Task: estimate the HSE06 result for NiMgGe (P4/nmm) (on the lattice of NiAlGe).
Answer: density of electronic states g(E) within roughly 0.2 eV on either side of the Fermi level 0.367 states/eV per atom

Task: estimate the PET-OMat-S (machine-learned potential) result for LaScAl2 (P4/mmm).
Answer: lowest zone-center optical phonon frequency (negative if imaginary) 110.6 cm⁻¹

Task: estimate the rev-vdW-DF2 result for RbAlPH (P63mc, no. 186).
Answer: lowest zone-center optical phonon frequency (negative if imaginary) 61.75 cm⁻¹

Task: estimate the PBEsol result for CdZn3Se4 (P-4m2) (+0.75% biaxial strain in the (110) plane).
Answer: lowest zone-center optical phonon frequency (negative if imaginary) 43.80 cm⁻¹